an I4/mmm BaO2(001)/Fd-3m Si(100) junction was studied in r²SCAN+rVV10, where its d_min (film–substrate) equals 1.70 Å and its interface dipole potential step ΔV equals -3.67 eV.